1. gaseous RuEt(CO)2⁻, singlet, anion of: dicarbonyl(ethyl)ruthenium: ωB97X-D3(BJ) charge on the Ru atom from Hirshfeld population analysis (HPA) 0.01 e, Hirshfeld charge of the ethyl ligand -0.33 e, least positive net Hirshfeld charge on one coordinated CO -0.36 e, maximum Hirshfeld ligand charge q_max(CO) -0.31 e
2. gaseous RuCl3(NH2)⁺, doublet, cation of: amidotrichlororuthenium: ωB97X-D3(BJ) charge on the Ru atom from Hirshfeld population analysis (HPA) 0.70 e, lowest Hirshfeld partial charge on any Cl atom 0.02 e, highest net charge on an individual chlorine atom from Hirshfeld population analysis 0.03 e, Hirshfeld partial charge on the amido ligand 0.22 e, Hirshfeld atomic spin population of ruthenium 0.56, minimum Hirshfeld spin population on any Cl atom 0.09
3. gaseous Ru(EtCp)(CO)⁺, singlet, cation of: carbonyl(ethylcyclopentadienyl)ruthenium: ωB97X-D3(BJ) charge on the Ru atom from Hirshfeld population analysis (HPA) 0.50 e, Hirshfeld partial charge on the C5H4Et ligand 0.42 e, CO ligand charge (Hirshfeld) 0.08 e
4. gaseous RuOF3⁺, triplet, cation of: trifluorooxoruthenium: ωB97X-D3(BJ) charge on the Ru atom from Hirshfeld population analysis (HPA) 1.26 e, charge on the O atom from Hirshfeld population analysis (HPA) -0.03 e, Hirshfeld charge per F atom -0.08 e, Hirshfeld atomic spin population of ruthenium 1.21, Hirshfeld atomic spin population of oxygen 0.27, unpaired spin population on each fluorine from Hirshfeld analysis 0.17
5. gaseous RuF(OH), name: fluoro(hydroxo)ruthenium: ωB97X-D3(BJ) charge on the Ru atom from Hirshfeld population analysis (HPA) 0.61 e, charge on the F atom from Hirshfeld population analysis (HPA) -0.35 e, q_Hirshfeld(OH) -0.26 e, Hirshfeld atomic spin population of ruthenium 3.53, Hirshfeld atomic spin population of fluorine 0.19, Hirshfeld spin population on the hydroxo ligand 0.28
6. gaseous Ru(allyl)(CO)3⁻, singlet, anion of: (allyl)tricarbonylruthenium: ωB97X-D3(BJ) charge on the Ru atom from Hirshfeld population analysis (HPA) 0.19 e, net Hirshfeld charge on the allyl ligand -0.45 e, least positive net Hirshfeld charge on one coordinated CO -0.25 e, maximum Hirshfeld ligand charge q_max(CO) -0.24 e
7. gaseous Ru(CO)(PH3), name: carbonyl(phosphine)ruthenium: ωB97X-D3(BJ) (remark: a ground state's spin is unsure) charge on the Ru atom from Hirshfeld population analysis (HPA) 0.05 e, CO ligand charge (Hirshfeld) -0.17 e, sum of Hirshfeld atomic charges over the phosphine ligand 0.12 e, Hirshfeld atomic spin population of ruthenium 1.94, Hirshfeld spin population on the carbonyl ligand 0.01, Hirshfeld spin population summed over the atoms of the phosphine ligand 0.05
8. gaseous Ru(cod)(CO)2⁺, doublet, cation of: dicarbonyl(1,5-cyclooctadiene)ruthenium: ωB97X-D3(BJ) charge on the Ru atom from Hirshfeld population analysis (HPA) 0.38 e, Hirshfeld charge on the 1,5-cyclooctadiene ligand 0.47 e, Hirshfeld charge q(CO) of each carbonyl ligand 0.08 e, Hirshfeld atomic spin population of ruthenium 0.96, Hirshfeld spin population on the 1,5-cyclooctadiene ligand 0.03, Hirshfeld spin population on each CO ligand 0.00
9. gaseous RuCl(CO)4⁺, singlet, cation of: tetracarbonylchlororuthenium: ωB97X-D3(BJ) charge on the Ru atom from Hirshfeld population analysis (HPA) 0.46 e, charge on the Cl atom from Hirshfeld population analysis (HPA) -0.15 e, least positive net Hirshfeld charge on one coordinated CO 0.14 e, maximum Hirshfeld ligand charge q_max(CO) 0.19 e
10. gaseous RuCl(NH2), name: amidochlororuthenium: ωB97X-D3(BJ) charge on the Ru atom from Hirshfeld population analysis (HPA) 0.51 e, charge on the Cl atom from Hirshfeld population analysis (HPA) -0.33 e, Hirshfeld partial charge on the amido ligand -0.18 e, Hirshfeld atomic spin population of ruthenium 3.44, Hirshfeld atomic spin population of chlorine 0.21, net spin population on the amido moiety in the Hirshfeld scheme 0.35
11. gaseous Ru(CO)4(NCMe)⁻, doublet, in loosely held pieces, anion of: (acetonitrile)tetracarbonylruthenium: ωB97X-D3(BJ) charge on the Ru atom from Hirshfeld population analysis (HPA) 0.09 e, Hirshfeld atomic spin population of ruthenium 0.54
12. gaseous RuCl2Br⁻, quintet, anion of: bromodichlororuthenium: ωB97X-D3(BJ) charge on the Ru atom from Hirshfeld population analysis (HPA) 0.28 e, Hirshfeld charge per Cl atom -0.43 e, charge on the Br atom from Hirshfeld population analysis (HPA) -0.43 e, Hirshfeld atomic spin population of ruthenium 3.29, unpaired spin population on each chlorine from Hirshfeld analysis 0.24, Hirshfeld atomic spin population of bromine 0.24
13. gaseous Ru(CO)4(SMe2), name: tetracarbonyl(dimethyl sulfide)ruthenium: ωB97X-D3(BJ) charge on the Ru atom from Hirshfeld population analysis (HPA) 0.12 e, least positive net Hirshfeld charge on one coordinated CO -0.11 e, maximum Hirshfeld ligand charge q_max(CO) -0.04 e, Hirshfeld charge on the dimethyl sulfide ligand 0.26 e
14. gaseous Ru(allyl)I(CO)2⁻, doublet, anion of: (allyl)dicarbonyliodoruthenium: ωB97X-D3(BJ) charge on the Ru atom from Hirshfeld population analysis (HPA) 0.20 e, net Hirshfeld charge on the allyl ligand -0.33 e, charge on the I atom from Hirshfeld population analysis (HPA) -0.47 e, Hirshfeld charge q(CO) of each carbonyl ligand -0.20 e, Hirshfeld atomic spin population of ruthenium 0.74, Hirshfeld spin population on the allyl ligand 0.08
15. gaseous Ru(MeCp)⁺, singlet, cation of: (methylcyclopentadienyl)ruthenium: ωB97X-D3(BJ) charge on the Ru atom from Hirshfeld population analysis (HPA) 0.61 e, MeCp Hirshfeld charge 0.39 e
16. gaseous RuCl3(NH2), name: amidotrichlororuthenium: ωB97X-D3(BJ) charge on the Ru atom from Hirshfeld population analysis (HPA) 0.54 e, lowest Hirshfeld partial charge on any Cl atom -0.22 e, highest net charge on an individual chlorine atom from Hirshfeld population analysis -0.18 e, Hirshfeld partial charge on the amido ligand 0.05 e
17. gaseous Ru(allyl)Br(CO)3⁺, doublet, cation of: (allyl)bromotricarbonylruthenium: ωB97X-D3(BJ) charge on the Ru atom from Hirshfeld population analysis (HPA) 0.37 e, net Hirshfeld charge on the allyl ligand 0.25 e, charge on the Br atom from Hirshfeld population analysis (HPA) -0.05 e, least positive net Hirshfeld charge on one coordinated CO 0.14 e, maximum Hirshfeld ligand charge q_max(CO) 0.15 e, Hirshfeld atomic spin population of ruthenium 0.48
18. gaseous RuCpH(CO)2⁻, doublet, anion of: dicarbonyl(cyclopentadienyl)hydridoruthenium: ωB97X-D3(BJ) (remark: the ion is at best metastable) charge on the Ru atom from Hirshfeld population analysis (HPA) 0.23 e, Hirshfeld (stockholder) charge of coordinated cyclopentadienyl -0.49 e, Hirshfeld (stockholder) charge of the terminal H directly attached to the central Ru -0.11 e, least positive net Hirshfeld charge on one coordinated CO -0.33 e, maximum Hirshfeld ligand charge q_max(CO) -0.30 e, Hirshfeld atomic spin population of ruthenium 0.38
19. gaseous RuCl2Br2⁻, quartet, anion of: dibromodichlororuthenium: ωB97X-D3(BJ) charge on the Ru atom from Hirshfeld population analysis (HPA) 0.34 e, Hirshfeld charge per Cl atom -0.34 e, Hirshfeld charge per Br atom -0.33 e, Hirshfeld atomic spin population of ruthenium 2.45, unpaired spin population on each chlorine from Hirshfeld analysis 0.14, unpaired spin population on each bromine from Hirshfeld analysis 0.13
20. gaseous RuOCl3⁺, triplet, cation of: trichlorooxoruthenium: ωB97X-D3(BJ) charge on the Ru atom from Hirshfeld population analysis (HPA) 0.83 e, charge on the O atom from Hirshfeld population analysis (HPA) -0.09 e, Hirshfeld charge per Cl atom 0.09 e, Hirshfeld atomic spin population of ruthenium 1.04, Hirshfeld atomic spin population of oxygen 0.30, unpaired spin population on each chlorine from Hirshfeld analysis 0.22
21. gaseous RuF(CO), name: carbonylfluororuthenium: ωB97X-D3(BJ) charge on the Ru atom from Hirshfeld population analysis (HPA) 0.52 e, charge on the F atom from Hirshfeld population analysis (HPA) -0.41 e, CO ligand charge (Hirshfeld) -0.10 e, Hirshfeld atomic spin population of ruthenium 2.92, Hirshfeld atomic spin population of fluorine 0.05, Hirshfeld spin population on the carbonyl ligand 0.03
22. gaseous RuBr, name: ruthenium monobromide: ωB97X-D3(BJ) charge on the Ru atom from Hirshfeld population analysis (HPA) 0.34 e, charge on the Br atom from Hirshfeld population analysis (HPA) -0.34 e, Hirshfeld atomic spin population of ruthenium 2.90, Hirshfeld atomic spin population of bromine 0.10
23. gaseous Ru(O)H⁻, triplet, anion of: hydridooxoruthenium: ωB97X-D3(BJ) (remark: a ground state's spin is unsure) charge on the Ru atom from Hirshfeld population analysis (HPA) -0.29 e, charge on the O atom from Hirshfeld population analysis (HPA) -0.50 e, charge on the H atom from Hirshfeld population analysis (HPA) -0.21 e, Hirshfeld atomic spin population of ruthenium 1.67, Hirshfeld atomic spin population of oxygen 0.32, Hirshfeld atomic spin population of hydrogen 0.01
24. gaseous RuClBr, name: bromochlororuthenium: ωB97X-D3(BJ) charge on the Ru atom from Hirshfeld population analysis (HPA) 0.52 e, charge on the Cl atom from Hirshfeld population analysis (HPA) -0.27 e, charge on the Br atom from Hirshfeld population analysis (HPA) -0.25 e, Hirshfeld atomic spin population of ruthenium 3.46, Hirshfeld atomic spin population of chlorine 0.27, Hirshfeld atomic spin population of bromine 0.27
25. gaseous RuCpMe(CO)2, name: dicarbonyl(cyclopentadienyl)(methyl)ruthenium: ωB97X-D3(BJ) charge on the Ru atom from Hirshfeld population analysis (HPA) 0.33 e, Hirshfeld (stockholder) charge of coordinated cyclopentadienyl -0.02 e, methyl ligand charge (Hirshfeld) -0.18 e, Hirshfeld charge q(CO) of each carbonyl ligand -0.07 e
26. gaseous RuI2(CO)3⁺, doublet, rearranged, cation of: tricarbonyldiiodoruthenium: ωB97X-D3(BJ) charge on the Ru atom from Hirshfeld population analysis (HPA) 0.36 e, Hirshfeld charge per I atom 0.13 e, Hirshfeld atomic spin population of ruthenium 0.02, unpaired spin population on each iodine from Hirshfeld analysis 0.49
27. gaseous Ru(cod)(CO)⁺, doublet, cation of: carbonyl(1,5-cyclooctadiene)ruthenium: ωB97X-D3(BJ) charge on the Ru atom from Hirshfeld population analysis (HPA) 0.51 e, Hirshfeld charge on the 1,5-cyclooctadiene ligand 0.41 e, CO ligand charge (Hirshfeld) 0.08 e, Hirshfeld atomic spin population of ruthenium 0.98, Hirshfeld spin population on the 1,5-cyclooctadiene ligand 0.02, Hirshfeld spin population on the carbonyl ligand -0.01
28. gaseous Ru(NH3)⁻, quartet, in loosely held pieces, anion of: ammineruthenium: ωB97X-D3(BJ) charge on the Ru atom from Hirshfeld population analysis (HPA) -0.86 e, Hirshfeld atomic spin population of ruthenium 3.00
29. gaseous RuFCl⁺, quartet, cation of: chlorofluororuthenium: ωB97X-D3(BJ) charge on the Ru atom from Hirshfeld population analysis (HPA) 1.02 e, charge on the F atom from Hirshfeld population analysis (HPA) -0.12 e, charge on the Cl atom from Hirshfeld population analysis (HPA) 0.09 e, Hirshfeld atomic spin population of ruthenium 2.52, Hirshfeld atomic spin population of fluorine 0.20, Hirshfeld atomic spin population of chlorine 0.28